Simulation summary

compound	space group	case	theory	remark	result
amorphous SiO2 surface with 4.1 OH groups per nm²	-	band of the antisymmetric deformation of CH3 bonded to N (3 modes per cell) at the reacting site before the step O-H* + (O)2Hf(C5H5)(NMe2)* → (O)3Hf(C5H5)* + HNMe2 (earlier: HfCp(NMe2)3 binds at O-H and loses NMe2 as HNMe2, then the grafted group loses NMe2 as HNMe2 to another O-H), cell covering 1.5 square nanometres	r²SCAN+rVV10	such values missed their lab check in r2SCAN+rVV10; one small patch, and a learned potential made the glass	intensity-weighted mean harmonic frequency 1488 1/cm; harmonic wavenumber ν̃ of the deuterated analogue (D instead of H) 1067 1/cm
clean GaN(10-10)	-	band of the Ga-N stretch of N bonded to three Ga and Hf (mixed with the symmetric Hf-N stretch of N bonded to three Ga and Hf; the higher in wavenumber of 2 such; one mode per cell) at the reacting site after the step HfCl4 → HfCl3* + Cl*, cell covering 1.0 square nanometres	DFT-PBEsol	the product may have lower forms	harmonic frequency ω 504 1/cm
pristine Mo(110)	-	band of the umbrella of CH3 bonded to three Mo (mixed with the antisymmetric deformation of CH3 bonded to three Mo; one mode per cell) at the reacting site before the step Me* + H* → CH4 (earlier: CH4 dissociates at a bond to H), cell covering 1.1 square nanometres	DFT-PBEsol	such values missed their lab check in r2SCAN+rVV10	harmonic frequency ω 1188 1/cm
pristine W(110)	-	band of the C-O stretch of O bonded to C and two W (the lower in wavenumber of 2 such; one mode per cell) at the reacting site after the step Mo(CO)6 → Mo(CO)5* + CO*, cell covering 1.1 square nanometres	r²SCAN+rVV10	such values missed their lab check in r2SCAN+rVV10; the product may have lower forms	harmonic frequency ω 991 1/cm
3C-SiC	-	C-H pair (C_Si–H_i), 3C polytype, charge +1, C3v symmetry, local vibrational mode: the 2nd highest of 4, 2-fold degenerate	HSE06 at r²SCAN's lattice	may lie within the host's longitudinal optical band	harmonic vibrational frequency (90-site supercell, single k-point) 1032 1/cm
bare Ir(111)	-	band of the rock of CH3 bonded to C (the 3rd highest in wavenumber of 3 such; 4 modes per cell) at the reacting site after the step ZnEt2 → ZnEt* + Et*, 1.0 nm² cell	rev-vdW-DF2	such values missed their lab check in r2SCAN+rVV10; the product may have lower forms	intensity-weighted mean harmonic frequency 916 1/cm
amorphous InGaZnO4 surface with 6.9 OH groups per nm²	-	band of the torsion of OH bonded to Mo (mixed with the bend of OH bonded to Mo; one mode per cell) at the reacting site after the step O-MoO2Cl* + H2O → O-MoO2(OH)* + HCl (earlier: MoO2Cl2 binds at O-H and loses Cl as HCl), cell covering 1.2 square nanometres	DFT-PBEsol	such values missed their lab check in r2SCAN+rVV10; one small patch, and a learned potential made the glass; the product may have lower forms	harmonic frequency ω 1398 1/cm
hydroxylated m-HfO2(-111) with 2.3 terminal and 2.3 bridging OH groups per nm²	-	band of the Hf-O stretch of OH bonded to two Hf (mixed with the antisymmetric Hf-O stretch of O bonded to four Hf; antisymmetric Hf-O stretch of O bonded to C and two Hf; one mode per cell) at the reacting site after the step O-H* + Hf(OMe)4 → O-Hf(OMe)3* + MeOH, cell covering 1.3 square nanometres	r²SCAN+rVV10	such values missed their lab check in r2SCAN+rVV10; the product may have lower forms; less sure, as it couples to atoms that were held	harmonic frequency ω 507 1/cm; harmonic wavenumber ν̃ of the deuterated analogue (D instead of H) 493 1/cm
zinc-blende AlAs	-	C-Te pair (C_As–Te_As), charge 0, Cs symmetry, local vibrational mode: the 3rd highest of 13 found about its light atoms, mainly a stretch of Al-C	RPBE at r²SCAN's lattice	further local modes may be missing	harmonic vibrational frequency (64-site supercell, single k-point) 613 1/cm
a-Si3N4 with NH2 and NH surface densities of 4.3 and 4.3 nm⁻²	-	band of the Si-N stretch of NH bonded to Hf and two Si (one mode per cell) at the reacting site after the step N-H* + Hf(NMe2)4 → N-Hf(NMe2)3* + HNMe2, cell covering 1.2 square nanometres	rev-vdW-DF2	such values missed their lab check in r2SCAN+rVV10; one small patch, and a learned potential made the glass; the product may have lower forms	harmonic frequency ω 768 1/cm
hexagonal La2O3	P-3m1	Hf on La's site next to interstitial H, charge +2, C1 symmetry, local vibrational mode: the highest of 3 found about its light atoms, mainly a stretch of O-H	HSE06 at r²SCAN's lattice	rough, as the stretch pulls hard on its neighbours	harmonic frequency ω 3260 1/cm
theta-Al2O3	C2/m	N on O's site next to a vacancy of Al, charge 0, at a 3-fold site of O, Cs symmetry, local vibrational mode: the only one, mainly a stretch of O-N	HSE06 at r²SCAN's lattice	its lab check passed, but had no case like this	harmonic frequency ω 1453 1/cm
zinc-blende GaP	-	N-vacancy pair (N_P–V_P), charge +3, Cs symmetry, local vibrational mode: the 2nd highest of 3	HSE06 at r²SCAN's lattice	-	harmonic vibrational frequency (64-site supercell, single k-point) 487 1/cm
monoclinic ZrO2	P2_1/c, #14	Ge-O pair (Ge_Zr–O_i), charge +2, at a 3-fold site of O, C1 symmetry, local vibrational mode: the highest of 2, mainly a stretch of O-O	RPBE at r²SCAN's lattice	its lab check passed, but had no case like this	harmonic frequency ω 842 1/cm
zinc-blende GaAs	F-43m	As on Ga's site next to interstitial H, charge -1, C3v symmetry, local vibrational mode: the 2nd highest of 2, a bend or wag of H across its bond to As, 2-fold degenerate	PBEsol at r²SCAN's lattice	-	harmonic vibrational frequency (64-site supercell, single k-point) 698 1/cm
zinc-blende BAs	-	C-H pair (C_As–H_i), charge -1, C3v symmetry, local vibrational mode: the 3rd highest of 7 found about its light atoms, 2-fold degenerate	RPBE at r²SCAN's lattice	further local modes may be missing	harmonic vibrational frequency (64-site supercell, single k-point) 892 1/cm
pristine Ru(0001)	-	band of the antisymmetric stretch of H bonded to Ru and Si (mixed with the bend of SiH bonded to three Ru; symmetric stretch of H bonded to Ru and Si; one mode per cell) at the reacting site before the step SiH3* → SiH2* + H* (earlier: SiH4 dissociates at its bond to H), cell covering 1.0 square nanometres	r²SCAN+rVV10	such values missed their lab check in r2SCAN+rVV10; other bonds also changed, which the equation doesn't show	harmonic frequency ω 712 1/cm; harmonic wavenumber ν̃ of the deuterated analogue (D instead of H) 522 1/cm
bare Ge(100), with buckled dimers (p(2×2))	-	band of the antisymmetric C-H stretch of CH3 bonded to N (2 modes per cell) at the reacting site after the step SiMe3(NMe2) → SiMe3* + NMe2*, 1.3 nm² cell	DFT-PBEsol	the product may have lower forms	intensity-weighted mean harmonic frequency 2987 1/cm
beta-Ga2O3	-	Si-Zn pair (Si_Ga–Zn_Ga), charge +1, at a 4-fold site of Ga, C1 symmetry, local vibrational mode: the 2nd highest of 4, mainly a stretch of O-Si	PBEsol at r²SCAN's lattice	its lab check passed, but had no case like this	harmonic frequency ω 846 1/cm
2H-WSe2	P6_3/mmc, #194	Ta-H pair (Ta_W–H_i), 2H polytype, at the measured lattice, charge 0, C2v symmetry, local vibrational mode: the highest of 3	DFT-PBEsol	-	harmonic frequency ω 1394 1/cm
wurtzite AlN	-	Be-Si pair (Be_Al–Si_Al), charge 0, C1 symmetry, local vibrational mode: the 2nd highest of 2, mostly of atoms other than the defect's Si and Be, in a phonon gap	DFT-r2SCAN	its lab check passed, but had no case like this	harmonic frequency ω 593 1/cm
TiN(111) with a full layer of O where the next N would be and H on 1/3 of those O	-	band of the antisymmetric C-H stretch of CH3 bonded to Si (6 modes per cell) at the reacting site after the step O-H* + SiMe3(NMe2) → O-SiMe3* + HNMe2, cell covering 0.9 square nanometres	DFT-PBEsol	such values missed their lab check in r2SCAN+rVV10; an idealized termination; the product may have lower forms	intensity-weighted mean harmonic frequency 3041 1/cm
HfZrO4	Pc	Si on Hf's site next to a vacancy of Hf, polar orthorhombic phase, Hf and Zr in alternate (001) planes, charge -4, C1 symmetry, local vibrational mode: the 3rd highest of 3, mainly a stretch of O-Si	DFT-r2SCAN	its lab check passed, but had no case like this; may lie within the host's longitudinal optical band	harmonic frequency ω 828 1/cm; harmonic vibrational frequency with silicon-30 substituted for the defect's silicon-28 atom 825 1/cm; harmonic frequency ω with an O atom 1.66 Å away from the defect's Si labeled as ¹⁸O instead of ¹⁶O 804 1/cm